{"compound": "thermal ALD of Mo on Mo(110) from MoO2(acac)2, then O2, then NH3", "system": "doses: 10 Pa for 2 s then 100 Pa for 10 s then 100 Pa for 10 s, with 5 s purges, acac: acetylacetonate", "method": "a mean-field microkinetic model on RPBE//rev-vdW-DF2 (worse than guessing on published processes)", "remark": "this model missed its lab check; the model has no sink for the precursor's carbon, so any that stays limits growth; saturation is unsure, as dense layers rebuild the surface; no growth of Mo, with solid Mo4O11 favoured; that may be false, as this functional puts deposition too far uphill", "net Mo GPC at 200 °C [atoms/nm²]": 0.00, "net Mo GPC at 300 °C [atoms/nm²]": 0.00, "net Mo GPC at 400 °C [atoms/nm²]": 0.00}